Simulation summary

At the r2SCAN level, TiP-type HfAs shows a vibrational free energy F_vib at T = 50 K of 29 meV/atom, a vibrational free energy F_vib at T = 100 K of 24 meV/atom, a vibrational free energy F_vib at T = 200 K of 4 meV/atom, a vibrational free energy F_vib at T = 298 K of -27 meV/atom, a vibrational free energy F_vib at T = 600 K of -167 meV/atom and a vibrational free energy F_vib at T = 1000 K of -412 meV/atom.